First-principles data

At the r2SCAN meta-GGA level, AcGaRuO6 [P-31c] shows a magnitude of the Ru spin magnetic moment with spin-orbit coupling of 0.98 μ_B.

At the r2SCAN meta-GGA level, Ca₂Pt₃CuSi₄ [#115] shows a distance between the nearest platinum and silicon atoms of 2.42 Å, a distance between the nearest copper and silicon atoms of 2.44 Å and a distance between the nearest calcium and silicon atoms of 3.17 Å.

Measurements on MnSO4·H2O (C2/c) find a refractive index of 1.595 (szmikite, at 589 nm, anisotropic crystal). According to r2SCAN+U shifted to the HSE06 gap, szmikite (MnSO₄·H₂O) has a refractive index n (λ → ∞) of 1.60, an ion-clamped dielectric constant of 2.57, a real part of the complex refractive index at 589 nm of 1.62, a birefringence in the long-wavelength limit of 0.062, a birefringence at a wavelength of 589 nm of 0.064 and an Abbe number of 71.

At the r2SCAN+U shifted to the HSE06 gap level, LaNiF₅ [#15] shows a refractive index n (λ → ∞) of 1.50, an ion-clamped dielectric constant of 2.25, a real part of the complex refractive index at 589 nm of 1.51, a birefringence in the long-wavelength limit of 0.026, a birefringence at a wavelength of 589 nm of 0.028 and an Abbe number of 71.

According to r2SCAN meta-GGA, Y₂Si [#63] has a λ at the reflectance dip of 740 nm and a R_min at the reflectivity dip of 43 %.

At the r2SCAN+rVV10 level, C₁₃H₁₉NO₄S [#4] shows a calculated direct gap E_g^dir of 3.59 eV.

According to r2SCAN meta-GGA, half-Heusler NbCoSb has an electronic density of states at the Fermi level N(E_F) of 1.14 per eV per atom.

According to r2SCAN meta-GGA, Ag₂SnBi [#123] has a main component V_zz of the EFG tensor at Ag of -2.32 ×10²¹ V/m², a η_Q(Ag) of 0.00, a main component V_zz of the EFG tensor at Sn of -2.11 ×10²¹ V/m², a η_Q(Sn) of 0.00, a main component V_zz of the EFG tensor at Bi of 4.34 ×10²¹ V/m² and a η_Q(Bi) of 0.00.

At the r2SCAN+rVV10 level, the 119Sn Mössbauer spectrum of Rb2CaSn2Se4 [C2/m] shows a δ_IS (Sn, rel. to CaSnO₃ or SnO₂) of 2.83 mm/s, a Sn quadrupole splitting of 1.02 mm/s, a main component V_zz of the EFG tensor at Sn of -12.2 ×10²¹ V/m² and a η_Q(Sn) of 0.13.

At the r2SCAN meta-GGA level, NbCo₂Rh [#123] shows a G-modulus of 103 GPa, a Young's modulus of elasticity of 265 GPa, a Poisson's ratio σ of 0.29, a ρ of 10 g/cc, a bulk modulus B of 204 GPa and a universal elastic anisotropy (A_U) of 1.5.

According to r2SCAN+rVV10 shifted to the HSE06 gap, LaHBrCl [#160] has a real part of the refractive index at 589 nm with the electric field perpendicular to c of 2.06 and a n_c(589 nm) of 1.95.

At the r2SCAN meta-GGA level, Y₂MgTiN [#123] shows an electronic density of states at the Fermi level N(E_F) of 0.63 per eV per atom.